compound & symmetry & system & functional & mean atomic volume [Å3/atom] \\
\hline
In$_{2}$Ag$_{2}$Se$_{3}$S & Pm & -1% [010] uniaxial strain & r2SCAN & 27.4 \\
Li$_{3}$ClI$_{2}$ & Imm2 & -1.5% (001) biaxial strain & r2SCAN & 28.1 \\